First-principles data

Task: estimate the r²SCAN result for an O atom (bonded to 1 In and 2 Zn; 2.76 Å from the defect) at an O vacancy holding one H (charge +1; as H on metal; the missing O was bonded to 1 Ga and 3 Zn; nearest metals Ga at 1.7 Å, Zn at 2.0 Å, Zn at 2.3 Å, Zn at 2.6 Å and Ga at 3.8 Å) in reduced-density amorphous InGaZnO4 (ρ = 4.75 g cm⁻³) (remark: such values missed their lab check; a learned potential made the glass).
Answer: quadrupole coupling C_Q of ¹⁷O 5.71 MHz and field-gradient asymmetry η 0.54